Calculated properties

Q: What does r2SCAN, from the optical spectrum give for CaGeB in P-6m2?
A: The ω$_{p}$,intra is 4.62 eV.

Q: What does r2SCAN, from the optical spectrum give for Br$_{4}$O$_{2}$OsRu in C2/m?
A: The ω$_{p}$,intra is 4.11 eV.

Q: What does r2SCAN+rVV10, from the optical spectrum give for Lu2SbCl2 in P-3m1?
A: The ω$_{p}$,intra is 3.38 eV.

Task: estimate the r2SCAN+rVV10, from the optical spectrum result for Cs4PtAu3 in C2/m.
Answer: ω$_{p}$,intra 3.13 eV

Task: estimate the r2SCAN, from the optical spectrum result for AlCTi$_{3}$ in Pm$\bar{3}$m.
Answer: ω$_{p}$,intra 3.14 eV

Q: What does PBEsol, from the optical spectrum give for CdMg$_{2}$Sr in Fm$\bar{3}$m (wavelength: 633, thickness: 10)?
A: The ω$_{p}$,intra is 4.33 eV.

Q: What does r2SCAN, from the optical spectrum give for IrMgRh$_{6}$ in Fm$\bar{3}$m?
A: The ω$_{p}$,intra is 7.48 eV.

Q: What does r2SCAN+rVV10, from the optical spectrum give for Cd$_{2}$Lu in P6/mmm (wavelength: 830, thickness: 10)?
A: The ω$_{p}$,intra is 6.11 eV.

Q: What does r2SCAN, from the optical spectrum give for CdGaLi in Cmcm?
A: The ω$_{p}$,intra is 7.49 eV.

Q: What does r2SCAN+rVV10, from the optical spectrum give for CsAu₂Zn in R3̄m, No. 166 (wavelength: 633, thickness: 10)?
A: The ω$_{p}$,intra is 4.72 eV.

Q: What does r2SCAN, from the optical spectrum give for Al$_{3}$Ba$_{2}$Mg in R$\bar{3}$m?
A: The ω$_{p}$,intra is 4.47 eV.

Task: estimate the PBEsol, from the optical spectrum result for MgCuAl in Imma (wavelength: 250, thickness: 10).
Answer: ω$_{p}$,intra 5.54 eV

Q: What does r2SCAN+rVV10, from the optical spectrum give for FHY in R$\bar{3}$m?
A: The ω$_{p}$,intra is 1.88 eV.

Q: What does r2SCAN, from the optical spectrum give for LuOsSi in Pnma?
A: The ω$_{p}$,intra is 3.21 eV.

Q: What does r2SCAN, from the optical spectrum give for platinum cobaltate delafossite?
A: The ω$_{p}$,intra is 4.82 eV.

Task: estimate the r2SCAN, from the optical spectrum result for SrBi3 in Pm-3m.
Answer: ω$_{p}$,intra 6.56 eV

Task: estimate the r2SCAN, from the optical spectrum result for Ga$_{2}$Li$_{2}$Zn in R$\bar{3}$m.
Answer: ω$_{p}$,intra 6.60 eV

Task: estimate the PBE, from the optical spectrum result for Ca2Cd3 in P4/mbm (wavelength: 633, thickness: 10).
Answer: ω$_{p}$,intra 5.15 eV

Task: estimate the r2SCAN+rVV10, from the optical spectrum result for Cl$_{5}$Hg$_{4}$Zr in Cmmm (wavelength: 633, thickness: 10).
Answer: ω$_{p}$,intra 3.72 eV

Q: What does r2SCAN, from the optical spectrum give for MgAg6Sn in P-6m2?
A: The ω$_{p}$,intra is 6.83 eV.

Task: estimate the r2SCAN+rVV10, from the optical spectrum result for NiAs-type zirconium monotelluride.
Answer: ω$_{p}$,intra 2.81 eV

Task: estimate the r2SCAN, from the optical spectrum result for half-Heusler NiSbTi.
Answer: ω$_{p}$,intra 2.38 eV

Q: What does r2SCAN+rVV10, from the optical spectrum give for ClTe$_{4}$ThY in I4mm?
A: The ω$_{p}$,intra is 4.45 eV.

Task: estimate the r2SCAN, from the optical spectrum result for InSi$_{2}$Y$_{2}$ in P4/mbm.
Answer: ω$_{p}$,intra 3.65 eV

Task: estimate the r2SCAN, from the optical spectrum result for CaSe$_{2}$Y in R$\bar{3}$m.
Answer: ω$_{p}$,intra 4.40 eV

Q: What does PBEsol, from the optical spectrum give for Au4GaSn3Sb in R3m (wavelength: 633, thickness: 10)?
A: The ω$_{p}$,intra is 6.00 eV.

Task: estimate the r2SCAN, from the optical spectrum result for Hf2TaN4 in I4/mmm.
Answer: ω$_{p}$,intra 4.48 eV

Task: estimate the r2SCAN, from the optical spectrum result for NbMoTe in P4/nmm (wavelength: 633, thickness: 10).
Answer: ω$_{p}$,intra 3.89 eV

Q: What does r2SCAN, from the optical spectrum give for Al$_{2}$Ga$_{3}$Sc in P$\bar{3}$m1?
A: The ω$_{p}$,intra is 4.26 eV.

Q: What does r2SCAN+rVV10, from the optical spectrum give for Na3Li2Bi4 in I4/mmm?
A: The ω$_{p}$,intra is 6.91 eV.

Q: What does r2SCAN, from the optical spectrum give for CdLiZn in P3m1?
A: The ω$_{p}$,intra is 7.33 eV.

Task: estimate the r2SCAN+rVV10, from the optical spectrum result for Au2SnSb3 in R-3.
Answer: ω$_{p}$,intra 4.10 eV